Simulation summary

crystal	symmetry	theory	result
Na2MoO4	Fd-3m	r²SCAN+rVV10	dn_avg/dP 5.71 10⁻³ per GPa; highest photoelastic stress coefficient 5.4 per TPa; maximum acousto-optic figure of merit M2 for longitudinal waves 1.86 10⁻¹⁵ s³/kg; largest Brillouin scattering figure of merit n⁷p²/ρv 91.8 10⁻⁹ m² s/kg
Ba2NI	R3m, no. 160	r²SCAN+rVV10	dn_avg/dP 19.10 10⁻³ per GPa; highest photoelastic stress coefficient 73.7 per TPa; maximum acousto-optic figure of merit M2 for longitudinal waves 37.33 10⁻¹⁵ s³/kg; largest Brillouin scattering figure of merit n⁷p²/ρv 791.6 10⁻⁹ m² s/kg
Zn4TeCl6	F-43m, no. 216	r²SCAN+rVV10	dn_avg/dP 21.21 10⁻³ per GPa; highest photoelastic stress coefficient 44.4 per TPa; maximum acousto-optic figure of merit M2 for longitudinal waves 15.56 10⁻¹⁵ s³/kg; largest Brillouin scattering figure of merit n⁷p²/ρv 231.4 10⁻⁹ m² s/kg
Cs2TeSeS	Cc, no. 9	r²SCAN+rVV10	dn_avg/dP 130.03 10⁻³ per GPa; highest photoelastic stress coefficient 164.77 per TPa; maximum acousto-optic figure of merit M2 for longitudinal waves 1464 10⁻¹⁵ s³/kg; largest Brillouin scattering figure of merit n⁷p²/ρv 9610 10⁻⁹ m² s/kg
Rb2Tl3InCr6O24	C2/m, no. 12	r²SCAN+rVV10	dn_avg/dP 42.15 10⁻³ per GPa; highest photoelastic stress coefficient 28.53 per TPa; maximum acousto-optic figure of merit M2 for longitudinal waves 96.43 10⁻¹⁵ s³/kg; largest Brillouin scattering figure of merit n⁷p²/ρv 844 10⁻⁹ m² s/kg
Rb2KNaO2	Ibam, no. 72	r²SCAN+rVV10	dn_avg/dP 1.10 10⁻³ per GPa; highest photoelastic stress coefficient 10.78 per TPa; maximum acousto-optic figure of merit M2 for longitudinal waves 1.20 10⁻¹⁵ s³/kg; largest Brillouin scattering figure of merit n⁷p²/ρv 26.6 10⁻⁹ m² s/kg
RbF2	I4/mmm, no. 139	r²SCAN+rVV10	dn_avg/dP 27.18 10⁻³ per GPa; highest photoelastic stress coefficient 81.8 per TPa; maximum acousto-optic figure of merit M2 for longitudinal waves 57.8 10⁻¹⁵ s³/kg; largest Brillouin scattering figure of merit n⁷p²/ρv 793.8 10⁻⁹ m² s/kg
AgAuF4	C2/m, no. 12	r2SCAN	dn_avg/dP 47.91 10⁻³ per GPa; highest photoelastic stress coefficient 156.08 per TPa; maximum acousto-optic figure of merit M2 for longitudinal waves 475.72 10⁻¹⁵ s³/kg; largest Brillouin scattering figure of merit n⁷p²/ρv 6503.4 10⁻⁹ m² s/kg
CsSbO2	C2/c	r²SCAN+rVV10	dn_avg/dP 28.38 10⁻³ per GPa; highest photoelastic stress coefficient 35.26 per TPa; maximum acousto-optic figure of merit M2 for longitudinal waves 42.1 10⁻¹⁵ s³/kg; largest Brillouin scattering figure of merit n⁷p²/ρv 401.7 10⁻⁹ m² s/kg
Tl3(BH4)Br2	P3m1	r²SCAN+rVV10	dn_avg/dP 51.90 10⁻³ per GPa; highest photoelastic stress coefficient 185.5 per TPa; maximum acousto-optic figure of merit M2 for longitudinal waves 213.04 10⁻¹⁵ s³/kg; largest Brillouin scattering figure of merit n⁷p²/ρv 1975.8 10⁻⁹ m² s/kg
K4Ti3S14	C2/c	r²SCAN+rVV10	dn_avg/dP 60.09 10⁻³ per GPa; highest photoelastic stress coefficient 42.8 per TPa; maximum acousto-optic figure of merit M2 for longitudinal waves 90.35 10⁻¹⁵ s³/kg; largest Brillouin scattering figure of merit n⁷p²/ρv 3531.4 10⁻⁹ m² s/kg
Ca2Pb(TeO3)3	P21/c, no. 14	r²SCAN+rVV10	dn_avg/dP 34.23 10⁻³ per GPa; highest photoelastic stress coefficient 18.09 per TPa; maximum acousto-optic figure of merit M2 for longitudinal waves 70.4 10⁻¹⁵ s³/kg; largest Brillouin scattering figure of merit n⁷p²/ρv 833.5 10⁻⁹ m² s/kg
KNa2BN2	I4/mmm, no. 139	r2SCAN	dn_avg/dP 1.16 10⁻³ per GPa; maximum acousto-optic figure of merit M2 for longitudinal waves 0.40 10⁻¹⁵ s³/kg; largest Brillouin scattering figure of merit n⁷p²/ρv 86.8 10⁻⁹ m² s/kg
Sr2AsCl	R-3m, no. 166	r²SCAN+rVV10	dn_avg/dP 27.77 10⁻³ per GPa; highest photoelastic stress coefficient 20.24 per TPa; maximum acousto-optic figure of merit M2 for longitudinal waves 58.1 10⁻¹⁵ s³/kg
BaBeAlI7	P1, no. 1	r²SCAN+rVV10	dn_avg/dP 85.70 10⁻³ per GPa; maximum acousto-optic figure of merit M2 for longitudinal waves 215.2 10⁻¹⁵ s³/kg; largest Brillouin scattering figure of merit n⁷p²/ρv 1162.4 10⁻⁹ m² s/kg
RbNa2Nb3O9	P3c1	r2SCAN	dn_avg/dP 10.80 10⁻³ per GPa; maximum acousto-optic figure of merit M2 for longitudinal waves 33.13 10⁻¹⁵ s³/kg; largest Brillouin scattering figure of merit n⁷p²/ρv 1452.1 10⁻⁹ m² s/kg